## Th-Mn-Pt compound ThMn<sub>6</sub>Pt<sub>21</sub> (space group R-3)
r2SCAN meta-GGA results
ΔE<sub>f</sub>: -0.57 eV per atom

## titanium rhenium oxide Ti<sub>3</sub>ReO (space group Cmcm)
r2SCAN meta-GGA results
ΔE<sub>f</sub>: -1.27 eV per atom

## GdNiO3 (space group Pnma)
r2SCAN meta-GGA results
ΔE<sub>f</sub>: -2.46 eV per atom

## BrCu<sub>2</sub>Se (space group R3m)
rev-vdW-DF2 results
ΔE<sub>f</sub>: -0.20 eV per atom

## calcium gadolinium oxide CaGd<sub>2</sub>O<sub>4</sub> (space group Fd-3m)
r2SCAN meta-GGA results
ΔE<sub>f</sub>: -3.50 eV per atom

## strontium bismuth oxide SrBi<sub>2</sub>O<sub>4</sub> (space group C2/m)
r²SCAN+U results
ΔE<sub>f</sub>: -1.94 eV per atom

## ordered Sn<sub>0.25</sub>Ge<sub>0.5</sub>Si<sub>0.25</sub> (space group I-42d)
r2SCAN meta-GGA results
ΔE<sub>f</sub>: 0.04 eV per atom

## nickel platinum aluminum germanide Ni<sub>2</sub>PtAl<sub>2</sub>Ge (space group P4/mmm)
r2SCAN meta-GGA results
ΔE<sub>f</sub>: -0.55 eV per atom